[PBEsol] Ta₂ZnC (#160): formation energy per atom = -0.4 eV atom⁻¹
[PBEsol] AcRhH₆ (#166): total (electronic + ionic) dielectric constant = 23
[r2SCAN] Ba2CN2Cl2 (C2/m) (remark: doubtful: two programs disagree under PBEsol): harmonic average of the effective mass of holes over crystal directions = 5.911 m_e
[MACE-MPA-0 (machine-learned potential)] Ag3AlB8 (P6/mmm) (remark: without LO-TO splitting): highest phonon wavenumber at q = 0 (without LO–TO splitting) = 620 cm⁻¹
[r2SCAN] NbNi₂Si₂ (#139): V/N = 13 Å³ per atom
[HSE06] La₂Ag₃Cu (#8): density of electronic states g(E) within roughly 0.2 eV on either side of the Fermi level = 0.634 states/eV per atom
[PET-OMat-S (machine-learned potential)] Mg5CdTe6 (P31m): formation energy per atom = -0.8 eV atom⁻¹
[PBEsol] KBaAgVSe₄ (#82): V/N = 28 Å³ per atom
[rVV10] Na2ScO6Br (R-3): harmonic average of the effective mass of holes over crystal directions = 4.448 m_e, VRH shear modulus G = 67.40 GPa, modulus of elasticity (Hill average) = 169.1 GPa, elastic stiffness coefficient c11 = 219.2 GPa, elastic stiffness coefficient c12 = 68.39 GPa
[SevenNet-l3i5 (machine-learned potential)] K2TlAsBr6 (R3): elastic stiffness coefficient c44 = 5.65 GPa, Poisson's ratio (Voigt–Reuss–Hill average) = 0.302, longitudinal wave velocity of the polycrystalline aggregate = 2.152 km/s, polycrystalline shear wave velocity = 1.146 km/s, Debye temperature ΘD from the average sound velocity = 112.5 K
[HSE06] MgAgSe₂O₆ (#12): density of electronic states g(E) within roughly 0.2 eV on either side of the Fermi level = 0.166 states/eV per atom
[PBEsol] Ru2NiAl3 (P4/mmm): density of electronic states g(E) within roughly 0.2 eV on either side of the Fermi level = 0.566 states/eV per atom